Calculated properties

compound, space group, system, functional, remark, result
Pd3Ge, I4/mcm, "point defect Ag_Pd (13-fold site), 1 of 24 replaced", r²SCAN, -, density of states within about 0.4 eV of the Fermi level 0.281 states/eV per atom
Ti2TaCo3, P4/mmm, "point defect Hf_Ti, 1 of 8 replaced", HSE06, doubtful: it includes the strain energy of another functional's geometry, substitution energy -8.14 eV
TaMo2N3, P-31m, "point defect v_Mo^{0} (site 1 of 3), 36-atom simulation cell", r²SCAN, -, mean outward shift of the defect site's first shell of neighbours 0.060 Å; largest shift of a host atom 0.104 Å
Sr3SnGe2F18, R32, -, r²SCAN, -, formation energy -3.32 eV/atom
(010)-oriented Fr2Tl3I5 surface, C2/m, 5.1 Å thick film, HSE06, -, calculated smallest direct gap 3.953 eV
SrNi2Si2, I4/mmm, "point defect Si_Ni^{0}, 25-atom simulation cell", HSE06, -, density of states within about 0.4 eV of the Fermi level 0.362 states/eV per atom
AgAu3Ga4O8, R-3m, -, MACE-MPA-0 (machine-learned potential), -, volume 12.6 Å³/atom
(11-20)-oriented LaYZn2In2 surface, P-3m1, 7.0 Å thick film, r2SCAN+rVV10+SOC, -, density of states within about 0.2 eV of the Fermi level 0.898 states/eV per atom
Hf8Al, I4/mmm, -, TASK, -, density of states within about 0.2 eV of the Fermi level 0.770 states/eV per atom
(001)-oriented cubic calcium zirconium hexafluoride surface, Fm-3m, 12.8 Å thick film, LDA, -, electron affinity 2.81 eV
full-Heusler MnCo2Si, -, "point defect Au_Co, 1 of 16 replaced", HSE06, -, density of states within about 0.4 eV of the Fermi level 0.255 states/eV per atom; spin polarisation near the Fermi level 21.18 %; net spin moment of the cell 42.29 μB; largest spin moment on one atom 3.566 μB
Sc3Pt2Ag3, P-62m, -, SevenNet-l3i5 (machine-learned potential), -, formation energy -0.79 eV/atom
CaRu2GeAs, I4mm, -, SevenNet-l3i5 (machine-learned potential), -, lowest optical phonon at the zone centre (negative if imaginary) 101.7 cm⁻¹
Bi2Te3-type indium sesquitelluride, -, "point defect Sb_Te (6-fold site), 1 of 21 replaced", HSE06+D3(BJ), -, density of states within about 0.4 eV of the Fermi level 0.231 states/eV per atom
AuAs2F12, P-1, "point defect Cl_F (site 5 of 6), 1 of 24 replaced", rVV10, -, density of states within about 0.4 eV of the Fermi level 0.184 states/eV per atom
tetragonal silicon(IV) sulfide, -, "point defect Pb_Si, 25% Pb-doped", HSE06, -, lattice constant a 5.672 Å; lattice constant c 9.188 Å; mean distance from the doped site to its 4 nearest neighbours 2.496 Å; change in volume per atom 9.671 %